DFT results

| Formula | Case | Theory | Remark | Result |
|---|---|---|---|---|
| Ir(100) surface reaction between an adsorbed hfac ligand and NH3* that produces H(hfac)* and NH2* | Hhfac: hexafluoroacetylacetone (enol), hfac: hexafluoroacetylacetonate | harmonic transition-state theory on RPBE//rev-vdW-DF2 | a lower minimum lies just before the saddle | base-10 logarithm of the per-site forward rate constant in s⁻¹ at 200 °C and unit coverages 1.6; base-10 logarithm of the per-site forward rate constant in s⁻¹ at 300 °C and unit coverages 3.4; base-10 logarithm of the per-site forward rate constant in s⁻¹ at 400 °C and unit coverages 4.6 |
| surface reaction CH3CH2CH2C_ads → CH3CH2CHC_ads + H_ads on CoSi2(110), Co/Si termination | - | harmonic transition-state theory on optB88-vdW//rev-vdW-DF2 | the same calculation in rev-vdW-DF2 missed its lab check on barriers | log₁₀ of the forward rate constant kf (s⁻¹) at 200 °C 4.2; log₁₀ of the forward rate constant kf (s⁻¹) at 300 °C 5.7; log₁₀ of the forward rate constant kf (s⁻¹) at 400 °C 6.7; log10 of the reverse rate constant in s⁻¹ at 300 °C, per site at unit coverages 6.8 |
| reaction Pt(Cp)* + O* → Pt* + cyclo[CH(O)CHCHCHCH]* on Pt(111) | - | harmonic transition-state theory on optB88-vdW//rev-vdW-DF2 | the same calculation in rev-vdW-DF2 missed its lab check on barriers; the saddle is only one stage's, and another may be higher; a much lower path may exist; DFT didn't follow the whole path | base-10 logarithm of the per-site forward rate constant in s⁻¹ at 200 °C and unit coverages -2.8; base-10 logarithm of the per-site forward rate constant in s⁻¹ at 300 °C and unit coverages -0.2; base-10 logarithm of the per-site forward rate constant in s⁻¹ at 400 °C and unit coverages 1.6; log10 of the reverse rate constant in s⁻¹ at 300 °C, per site at unit coverages 4.3 |
| reaction Ni(iPr-dad)2* → Ni(CH3CH(CH3)NCHCHNC(CH3)CH3)(iPr-dad)* + H* on Al/Ni-terminated NiAl(110) precovered with 8.5 H per nm² | 1.64 nm² cell, iPr-dad: 1,4-diisopropyl-1,4-diazabutadiene | harmonic transition-state theory on optB88-vdW//rev-vdW-DF2 | the same calculation in rev-vdW-DF2 missed its lab check on clean surfaces' barriers; may be too fast, as any rise to the separated fragments isn't counted | log₁₀ of the forward rate constant kf (s⁻¹) at 200 °C 4.7; log₁₀ of the forward rate constant kf (s⁻¹) at 300 °C 6.0; log₁₀ of the forward rate constant kf (s⁻¹) at 400 °C 6.9 |
| the reaction NH3* + Br* → NH2* + HBr* on Mo/Si-terminated tetragonal MoSi2(110) | - | harmonic transition-state theory on RPBE//rev-vdW-DF2 | - | base-10 logarithm of the per-site forward rate constant in s⁻¹ at 200 °C and unit coverages -5.5; base-10 logarithm of the per-site forward rate constant in s⁻¹ at 300 °C and unit coverages -2.5; base-10 logarithm of the per-site forward rate constant in s⁻¹ at 400 °C and unit coverages -0.4; log10 of the reverse rate constant in s⁻¹ at 300 °C, per site at unit coverages 9.8 |
| reaction Rh(hfac)(CO)2* → Rh(CF3C(O)CC(CF3)O)(CO)2* + H* on Rh(211) precovered with 1.1 hfac per nm² | 1.78 nm² cell, hfac: hexafluoroacetylacetonate | harmonic transition-state theory on rev-vdW-DF2 | this method missed its lab check on clean surfaces' barriers; a lower path, on which other bonds change too, may exist; may be too fast, as any rise to the separated fragments isn't counted | log₁₀ of the forward rate constant kf (s⁻¹) at 200 °C -3.2; log₁₀ of the forward rate constant kf (s⁻¹) at 300 °C -0.1; log₁₀ of the forward rate constant kf (s⁻¹) at 400 °C 2.0; log10 of the unblocked reaction probability per gas-surface encounter at 300 °C (no blocking by the layer) 0.0 |
| the reaction Al(acac)Cl2* → AlCl2* + acac* on Al-terminated Ni2Al3(10-11) | acac: acetylacetonate | harmonic transition-state theory on r2SCAN+rVV10//rev-vdW-DF2 | the same calculation in rev-vdW-DF2 missed its lab check on barriers; DFT didn't follow the whole path | log₁₀ of the forward rate constant kf (s⁻¹) at 200 °C -2.6; log₁₀ of the forward rate constant kf (s⁻¹) at 300 °C 0.2; log₁₀ of the forward rate constant kf (s⁻¹) at 400 °C 2.2; log10 of the reverse rate constant in s⁻¹ at 300 °C, per site at unit coverages 5.1; common logarithm of the reaction probability per molecule striking the surface from the gas at 300 °C 0.0 |
| reaction SiH2Cl2* → SiH2Cl* + Cl* on Ni-terminated δ-Ni2Si(100) (axes b < a < c) precovered with 5.7 Cl per nm² | 1.05 nm² cell | harmonic transition-state theory on optB88-vdW//rev-vdW-DF2 | the same calculation in rev-vdW-DF2 missed its lab check on clean surfaces' barriers; the layer rearranges into a higher form than its reference, and a lower one may exist; the barrier may be too high, as the path starts above the reactants' lowest state | log₁₀ of the forward rate constant kf (s⁻¹) at 200 °C 4.5; log₁₀ of the forward rate constant kf (s⁻¹) at 300 °C 5.9; log₁₀ of the forward rate constant kf (s⁻¹) at 400 °C 7.0 |
| reaction Al(hfac)Cl* → AlCl* + hfac* on Al/Cu-terminated η2-CuAl(001) (axes b < c < a) | hfac: hexafluoroacetylacetonate | harmonic transition-state theory on r2SCAN+rVV10//rev-vdW-DF2 | the same calculation in rev-vdW-DF2 missed its lab check on barriers; the saddle has no imaginary mode on a rigid slab; the barrier may be too low, as DFT didn't follow the whole path | log₁₀ of the forward rate constant kf (s⁻¹) at 200 °C -8.0; log₁₀ of the forward rate constant kf (s⁻¹) at 300 °C -4.2; log₁₀ of the forward rate constant kf (s⁻¹) at 400 °C -1.6; log10 of the reverse rate constant in s⁻¹ at 300 °C, per site at unit coverages 7.2 |
| the reaction Hf(NH2)Cp2Cl2* → HfCp2Cl2* + NH2* on Hf/N-terminated HfN(100) | - | harmonic transition-state theory on RPBE//rev-vdW-DF2 | an adsorbate's ring lies on the surface, and has nearly left its metal | log₁₀ of the forward rate constant kf (s⁻¹) at 200 °C 4.0; log₁₀ of the forward rate constant kf (s⁻¹) at 300 °C 5.6; log₁₀ of the forward rate constant kf (s⁻¹) at 400 °C 6.7 |
| the reaction N(CH3)3* → CH3N(CH2)CH3* + H* on Al-terminated D023-ZrAl3(110) | - | harmonic transition-state theory on rev-vdW-DF2 | this method missed its lab check on barriers | log₁₀ of the forward rate constant kf (s⁻¹) at 200 °C -1.1; log₁₀ of the forward rate constant kf (s⁻¹) at 300 °C 1.3; log₁₀ of the forward rate constant kf (s⁻¹) at 400 °C 3.0; log10 of the reverse rate constant in s⁻¹ at 300 °C, per site at unit coverages -0.9; common logarithm of the reaction probability per molecule striking the surface from the gas at 300 °C -6.0 |
| MoO2Br2(ads) → MoOBr2(ads) + O(ads) on Mo(321) at a Si precoverage of 5.4 nm⁻² | 1.11 nm² cell | harmonic transition-state theory on RPBE//rev-vdW-DF2 | it may split as it lands; may be too fast, as any rise to the separated fragments isn't counted | log₁₀ of the forward rate constant kf (s⁻¹) at 200 °C 8.7; log₁₀ of the forward rate constant kf (s⁻¹) at 300 °C 9.4; log₁₀ of the forward rate constant kf (s⁻¹) at 400 °C 9.9 |
| reaction Ru(tmm)(CO)3* → Ru(tmm)(CO)2* + CO* on Ru(10-15) precovered with 11.8 H per nm² | 1.69 nm² cell, tmm: trimethylenemethane | harmonic transition-state theory on RPBE//rev-vdW-DF2 | a ligand is bound by another atom than usual; may be too fast, as any rise to the separated fragments isn't counted | log₁₀ of the forward rate constant kf (s⁻¹) at 200 °C 13.0; log₁₀ of the forward rate constant kf (s⁻¹) at 300 °C 13.0; log₁₀ of the forward rate constant kf (s⁻¹) at 400 °C 12.9 |
| conversion of the ring species cyclo[CH2CH2CH2CHCH]* to cyclo[CH2CH2CHCHCH]* with release of H* onto Si/Ti-terminated Ti5Si3(0001) | - | harmonic transition-state theory on r2SCAN+rVV10//rev-vdW-DF2 | the same calculation in rev-vdW-DF2 missed its lab check on barriers; run without spin, with rev-vdW-DF2's change with spin added; the program warned about an electronic state | log₁₀ of the forward rate constant kf (s⁻¹) at 200 °C 5.7; log₁₀ of the forward rate constant kf (s⁻¹) at 300 °C 7.0; log₁₀ of the forward rate constant kf (s⁻¹) at 400 °C 7.8; log10 of the reverse rate constant in s⁻¹ at 300 °C, per site at unit coverages -0.9; common logarithm of the reaction probability per molecule striking the surface from the gas at 300 °C 0.0 |
| reaction IrF6* → IrF5* + F* on Si-terminated IrSi(011) (axes b < a < c) precovered with 19.1 Ir per nm² | 1.57 nm² cell | harmonic transition-state theory on RPBE//rev-vdW-DF2 | the surface itself rearranges; may be too fast, as any rise to the separated fragments isn't counted | log₁₀ of the forward rate constant kf (s⁻¹) at 200 °C 13.0; log₁₀ of the forward rate constant kf (s⁻¹) at 300 °C 13.1; log₁₀ of the forward rate constant kf (s⁻¹) at 400 °C 13.1; common logarithm of the reaction probability per molecule striking the surface from the gas at 300 °C 0.0 |
| reaction Ni(CH3N(CH3)CH2CHN(CH3)CH3)* → Ni* + CH3N(CH3)CH2CHN(CH3)CH3* on Ni/Si-terminated NiSi(010) (axes b < a < c) | - | harmonic transition-state theory on RPBE//rev-vdW-DF2 | - | log₁₀ of the forward rate constant kf (s⁻¹) at 200 °C 8.5; log₁₀ of the forward rate constant kf (s⁻¹) at 300 °C 9.6; log₁₀ of the forward rate constant kf (s⁻¹) at 400 °C 10.3; log10 of the reverse rate constant in s⁻¹ at 300 °C, per site at unit coverages 11.5 |
| cleavage of CH2OH* into CHOH* and H* on the Al/Cu-terminated (101) surface of θ-phase CuAl2 | - | harmonic transition-state theory on rev-vdW-DF2 | this method missed its lab check on barriers | log₁₀ of the forward rate constant kf (s⁻¹) at 200 °C -0.4; log₁₀ of the forward rate constant kf (s⁻¹) at 300 °C 1.9; log₁₀ of the forward rate constant kf (s⁻¹) at 400 °C 3.5; log10 of the reverse rate constant in s⁻¹ at 300 °C, per site at unit coverages 6.2 |
| reaction Ru(Me-amd)2(CO)2* → Ru(Me-amd)2(CO)* + CO* on Al-terminated RuAl(100) precovered with 1.9 CH3CH(CH2)CH3 per nm² | 1.61 nm² cell, Me-amd: N,N'-dimethylacetamidinate | harmonic transition-state theory on RPBE//rev-vdW-DF2 | the saddle has no imaginary mode on a rigid slab; DFT didn't follow the whole path; may be too fast, as any rise to the separated fragments isn't counted; the reactant is unbound in this method, so this means little | log₁₀ of the forward rate constant kf (s⁻¹) at 200 °C 4.0; log₁₀ of the forward rate constant kf (s⁻¹) at 300 °C 5.3; log₁₀ of the forward rate constant kf (s⁻¹) at 400 °C 6.2 |
| reaction Co(acac)3* → Co(CH3C(O)CHC(CH2)O)(acac)2* + H* on Co/Si-terminated CoSi(100) precovered with 5.1 Cl per nm² | 1.56 nm² cell, acac: acetylacetonate | harmonic transition-state theory on r2SCAN+rVV10//rev-vdW-DF2 | the same calculation in rev-vdW-DF2 missed its lab check on clean surfaces' barriers; the energy of spin polarization is rev-vdW-DF2's; the slab's lower magnetic state isn't used; may be too fast, as any rise to the separated fragments isn't counted | log₁₀ of the forward rate constant kf (s⁻¹) at 200 °C -6.1; log₁₀ of the forward rate constant kf (s⁻¹) at 300 °C -3.6; log₁₀ of the forward rate constant kf (s⁻¹) at 400 °C -1.9; log10 of the unblocked reaction probability per gas-surface encounter at 300 °C (no blocking by the layer) -16.6 |
| the reaction Ta(NH2)I3* + H* → Ta(NH2)I2* + HI* on N-terminated ε-TaN(10-11) | - | harmonic transition-state theory on rev-vdW-DF2 | this method missed its lab check on barriers; the path's real top is probably higher; only an estimate, as no saddle converged | base-10 logarithm of the per-site forward rate constant in s⁻¹ at 200 °C and unit coverages -9.4; base-10 logarithm of the per-site forward rate constant in s⁻¹ at 300 °C and unit coverages -5.5; base-10 logarithm of the per-site forward rate constant in s⁻¹ at 400 °C and unit coverages -2.7; log10 of the reverse rate constant in s⁻¹ at 300 °C, per site at unit coverages 11.1 |
| CHCCHCC* → CHCC* + CHC* on the Al/Ir-terminated IrAl(110) surface with 15.6 preadsorbed Al atoms/nm² | 1.02 nm² cell | harmonic transition-state theory on r2SCAN+rVV10//rev-vdW-DF2 | the same calculation in rev-vdW-DF2 missed its lab check on clean surfaces' barriers; the surface itself rearranges; the barrier may be too high, as the path starts above the reactants' lowest state | log₁₀ of the forward rate constant kf (s⁻¹) at 200 °C -5.7; log₁₀ of the forward rate constant kf (s⁻¹) at 300 °C -2.3; log₁₀ of the forward rate constant kf (s⁻¹) at 400 °C 0.1 |
| MoO2Cl2* dissociation into MoOCl2* and O* on Si-terminated Mo3Si(110) with 14.8 preadsorbed H atoms per nm² | 1.35 nm² cell | harmonic transition-state theory on optB88-vdW//rev-vdW-DF2 | the same calculation in rev-vdW-DF2 missed its lab check on clean surfaces' barriers; the layer rearranges into a higher form than its reference, and a lower one may exist; an adsorbed state may be short-lived; a lower path, on which other bonds change too, may exist; may be too fast, as any rise to the separated fragments isn't counted | log₁₀ of the forward rate constant kf (s⁻¹) at 200 °C 3.4; log₁₀ of the forward rate constant kf (s⁻¹) at 300 °C 5.1; log₁₀ of the forward rate constant kf (s⁻¹) at 400 °C 6.3 |